aluminum oxyfluoride (space group Pnma, orthorhombic); r2SCAN+rVV10; net magnetic moment: 0.0 μB per atom
Zr-Pt-Ga compound ZrPtGa (space group P-62c, hexagonal); r2SCAN; calculated band gap: 0.0 eV
magnesium tin selenide MgSnSe2 (space group Pnma, orthorhombic); HSE06; calculated band gap: 2.4 eV
BaCd4Al12S21 (space group Fmm2); r2SCAN+rVV10; shear modulus: 23 GPa; Young's modulus: 57 GPa
Nb9VO25 (space group I-4), (110) surface; r2SCAN; surface energy: 0.9 J/m²
GaSe2 (space group P-1); r2SCAN+rVV10; net magnetic moment: 0.0 μB per atom
CuAlTeS (space group Cc, monoclinic); HSE06; calculated band gap: 2.5 eV
LaGdBi14Te16Se16 (space group P1, triclinic); r2SCAN+rVV10; formation energy: -0.5 eV per atom
LiMgZnBeScSe5 (space group P1); r2SCAN; formation energy: -1.3 eV per atom
cadmium beryllium telluride CdBe4Te5 (space group Imm2, orthorhombic), (152) surface plane; r2SCAN+rVV10; surface energy: 0.5 J/m²
barium hafnium oxide Ba3Hf2O7 (space group I4/mmm, tetragonal); HSE06; formation energy: -3.3 eV per atom
lanthanum indium oxide La3InO6 (space group R-3, rhombohedral); r2SCAN (remark: without LO-TO splitting); highest zone-center phonon frequency: 539 cm⁻¹
Fe-Co-Ga compound Fe7Co4Ga (space group P-1, triclinic), (12-1) surface plane; r2SCAN; surface energy: 2.4 J/m²
Cs5Na24 (space group I-43m); r2SCAN; density: 1.45 g/cm³; energy above competing phases: 35 meV/atom; cohesive energy: 0.97 eV/atom; states at Fermi level: 0.53 per eV per atom
molybdenum gallium boride Mo2GaB2 (space group Pmmn, orthorhombic), (001) surface plane; r2SCAN; surface energy: 1.4 J/m²
hexagonal dysprosium oxide; r2SCAN+rVV10; density: 9.31 g/cm³; energy above competing phases: 27 meV/atom [lab value: Dy2O3 (Ia-3): density 8.16 g/cm³]
Mg2ZnTe3O12 (space group P-31m, trigonal); NEVPT2; energy of Ni²⁺'s ³T2 band: 0.65 eV; energy of Ni²⁺'s ³T1(F) band: 1.20 eV; energy of Ni²⁺'s ³T1(P) band: 2.99 eV
TaNbC2 (space group R-3m); r2SCAN; density: 11.06 g/cm³; energy above competing phases: 18 meV/atom; cohesive energy: 8.07 eV/atom; states at Fermi level: 0.33 per eV per atom
Zr2AlGeSi2 (space group Amm2, orthorhombic); r2SCAN; volume: 17 Å³ per atom
Mg3BeAl4Si4C9 (space group Cmcm, orthorhombic); r2SCAN; net magnetic moment: 0.0 μB per atom
BiSiS3 (space group R-3, rhombohedral); r2SCAN; electronic permittivity by r2SCAN: 7.85
strontium magnesium nitride SrMg2N2 (space group P-3m1, trigonal); r2SCAN+rVV10; formation energy: -0.9 eV per atom
DyO(NO3) (space group Aem2, orthorhombic); rev-vdW-DF2; volume: 12 Å³ per atom
SiC53 (space group F-43m, cubic); HSE06; net magnetic moment: 0.0 μB per atom